crystal	system	method	remark	result
Si(100)-(2×1):H with one H per dimer atom	etch step (*Si)2(*SiH)CH + HCl(g) → (*Si)2CH2 + *SiHCl (HCl breaking the C-Si dimer bond; C in place of the reacting Si atom), simulation box with 1.18 nm² in-plane area	HSE06-D3(BJ)//r2SCAN+rVV10 with a CCSD(T) cluster correction	r2SCAN+rVV10 missed its lab check on barriers	activation barrier relative to the adsorbed reactants 2.01 eV; E(TS) − E(separated reactants) 1.75 eV; activation energy of the reverse reaction 3.56 eV; largest energy rise from any state to a later one on the reaction profile (overall barrier) 2.01 eV
amorphous SiO2 with a methylated surface, used as a model of SiOCH, having 2.8 Si-CH3 and 1.4 OH per square nanometer	reaction toluidine → C7H8N* + H* (by N-H scission, opening one of the surface's Si-O bonds; toluidine = p-toluidine), 1.45 nm² of surface per supercell	r2SCAN+rVV10	this method missed its lab check on barriers; one patch of a glass that a learned potential made; the slab may have a lower form	activation energy from the adsorbed state 1.89 eV; apparent barrier (transition state vs. separated reactants) 0.86 eV
clean Si0.5Ge0.5(001)-(2×1) surface, pseudomorphically strained to Si (−2.0% strain)	reaction AsH3(g) → AsH2* + H* (dissociative adsorption; AsH2 goes to the Ge atom and H to the Si atom) at the two atoms of one dimer (bare Si and bare Ge), slab model with a 2.36 nm² lateral cell	RPBE//r2SCAN+rVV10	r2SCAN+rVV10 missed its lab check on barriers; a higher saddle may lie on the way; one random arrangement of the alloy; the adsorbed state is at another site	activation barrier relative to the adsorbed state 1.07 eV